Calculated properties

[DFT-r2SCAN] amorphous InGaZnO4, Ga atom (bonded to 4 O; 3.35 Å from the defect) at an O vacancy holding two H (charge 0; as two H on metals; the missing O was bonded to 3 In and 1 Zn; nearest metals In at 1.8 Å, Zn at 2.0 Å, In at 2.2 Å, In at 2.6 Å and Ga at 3.5 Å) (remark: such values missed their lab check; a learned potential made the glass; includes a lasting rearrangement of the glass; the sign means little, as η is near 1): quadrupole coupling C_Q of ⁷¹Ga = -9.8 MHz, field-gradient asymmetry η = 0.91